formula; space group; functional; atomic volume [Å³/atom]
Cs3MoReO8; R3m; r2SCAN; 21.6
Co2NiGa8; Cmmm; r2SCAN; 15.6
Sc6Ge2BiTe3; C2/m; r2SCAN; 24.4
Fe2Pd7Cu2; C2/m; r2SCAN; 14.2
Mg5Pt6Zn; Cmmm; r2SCAN; 15.2
Ba12PdPt5; C2/m; r2SCAN+rVV10; 44.5
Ca2Zn2GeSi; P-6m2; r2SCAN; 21.3
ScTiC2; P63/mmc; r2SCAN; 11.4
Hf3Pd12Ga; P4/mmm; r2SCAN; 15.5
TaNi15Sb4; P4/mmm; r2SCAN; 12.5
BaAg2SiTe2S2; C2; r2SCAN+rVV10; 27.2
TaMn2Pt8; C2/m; r2SCAN; 15.3
Sc3Hf2NbN6; C2/m; r2SCAN; 11.3
C15H7BBr4F2N2; C2/c; r2SCAN+rVV10; 13.0
Fr2TlGaCl6; Fm-3m; r2SCAN+rVV10; 31.1
NaPbBi; Cmc21; r2SCAN+rVV10; 31.6